DFT results

[PBEsol] monoclinic Ge2MoSi4Ta2 (space group C2), under an applied pressure of 6 GPa: DOS near EF (about ±0.2 eV) = 0.322 states/eV per atom
[r2SCAN+rVV10] hexagonal Co4FePt (space group P6/mmm), under +4.5% shear between [0001] and [11-20] (remark: doubtful: the average over energy may be far from the value at the Fermi level itself, and can even change the other way): DOS near EF (about ±0.2 eV) = 0.720 states/eV per atom
[r2SCAN+rVV10] cubic CoMgMn2 (space group F-43m) (remark: not the ground state): DOS near EF (about ±0.2 eV) = 1.095 states/eV per atom, average electron speed at the Fermi level = 2.418 10⁵ m/s, spin polarization P close to the Fermi level = -66.73 %, max. atomic spin moment ms = 3.759 μ_B
[r2SCAN] tetragonal Co3Ta (space group I4/mmm): DOS near EF (about ±0.2 eV) = 1.008 states/eV per atom, shear modulus (VRH average) = 140.6 GPa, Young's modulus E in the Hill approximation = 359.0 GPa, stiffness matrix element C11 = 395.2 GPa, stiffness matrix element C12 = 209.5 GPa, stiffness matrix element C13 = 198.4 GPa
[LDA (VWN)] monoclinic InNiY (space group C2/m): DOS near EF (about ±0.2 eV) = 0.646 states/eV per atom
[vdW-DF] tetragonal rutile O2V, uniaxial strain ∥ [110]: +3%: DOS near EF (about ±0.2 eV) = 0.520 states/eV per atom, spin polarization P close to the Fermi level = 98.09 %, max. atomic spin moment ms = 1.094 μ_B
[PBEsol+SOC] cubic Ce3FeIn (space group Pm-3m): DOS near EF (about ±0.2 eV) = 3.924 states/eV per atom
[PBEsol] orthorhombic Au5CuIn2 (space group Pmm2), +2% equibiaxial strain in (010), other strain components zero (remark: doubtful: the k-mesh, or the interpolation on it, may be too coarse): DOS near EF (about ±0.2 eV) = 0.320 states/eV per atom
[rSCAN] tetragonal CuPtZr4 (space group I422): DOS near EF (about ±0.2 eV) = 0.998 states/eV per atom
[LDA (VWN)] rhombohedral Ag2AuCdSc4 (space group R-3m): DOS near EF (about ±0.2 eV) = 0.944 states/eV per atom
[mBEEF] orthorhombic GeHf3O (space group Cmcm): DOS near EF (about ±0.2 eV) = 0.281 states/eV per atom
[r2SCAN] orthorhombic Ag2Al (space group Cmmm), under uniaxial strain of +1% in the [010] direction, other dimensions fixed: DOS near EF (about ±0.2 eV) = 0.247 states/eV per atom, strain energy = 0.890 meV per atom, uniaxial tensile stress (negative in compression) = 1.587 GPa
[MVS] Sc4PTe4 (space group I4/m): DOS near EF (about ±0.2 eV) = 0.454 states/eV per atom
[SG4] Sc2CoGaGe (space group C2/m), on the lattice of Sc2CoSiGe: DOS near EF (about ±0.2 eV) = 0.687 states/eV per atom
[HSE06] rhombohedral Al2CGa (space group R-3m): DOS near EF (about ±0.2 eV) = 0.102 states/eV per atom
[rev-vdW-DF2] Cu4STe3 (space group P4mm): DOS near EF (about ±0.2 eV) = 0.573 states/eV per atom